DFT results

| formula | symmetry | system | method | density of states within about 0.4 eV of the Fermi level [states/eV per atom] |
|---|---|---|---|---|
| Hf2TaNbN4 | P-6m2, #187 | sodium-for-hafnium substitution, site fraction 1/8 | PBEsol | 0.286 |